DFT results

[r2SCAN] HfCuGe₂(112) surface (P4/nmm) (remark: on (112), nearest to Cu and Hf): activation barrier Ea for NH₃(ads) dissociation calculated with the r2SCAN functional = 0.94 eV, NH₃ dissociation TS energy (r2SCAN) = -0.46 eV, EFS(NH₃ dissociation, adjacent fragments, r²SCAN) = -1.57 eV
[r2SCAN] Tm₃Cu₄Ge₄(110) surface (Immm) (remark: on (110), nearest to Ge and Tm): activation barrier Ea for NH₃(ads) dissociation calculated with the r2SCAN functional = 0.98 eV, NH₃ dissociation TS energy (r2SCAN) = -0.25 eV, EFS(NH₃ dissociation, adjacent fragments, r²SCAN) = -1.26 eV